DFT results

Compound & Case & Theory & Remark & Result \\
\hline
F-modified Al(111) (21.8 F nm⁻² added to the bare surface) & recoil ejection of F from the surface, outermost F atom with 2 F-Al bonds to the surface, 9.782 eV recoil along the outward surface normal, 0.83 nm² cell, 0 K, single trajectory & r2SCAN molecular dynamics & the fragment may still share charge with the slab where its flight was stopped & displacement of F along the outward surface normal after 5.53 fs 0.54 Å; displacement of F along the outward surface normal after 11.71 fs 1.07 Å; displacement of F along the outward surface normal after 17.67 fs 1.51 Å; displacement of F along the outward surface normal after 26.07 fs 2.04 Å; displacement of F along the outward surface normal after 36.06 fs 2.57 Å; displacement of F along the outward surface normal after 45.71 fs 3.01 Å \\
F-modified W(110) (14.2 F nm⁻² added to the bare surface) & recoil ejection of F from the surface, outermost F atom with 2 F-W bonds to the surface, 5.66 eV recoil along the outward surface normal, 0.85 nm² cell, 0 K, single trajectory & r2SCAN molecular dynamics & - & displacement of F along the outward surface normal after 7.38 fs 0.54 Å; displacement of F along the outward surface normal after 16.2 fs 1.06 Å; displacement of F along the outward surface normal after 25.38 fs 1.50 Å; displacement of F along the outward surface normal after 39.2 fs 2.03 Å; displacement of F along the outward surface normal after 55.61 fs 2.57 Å \\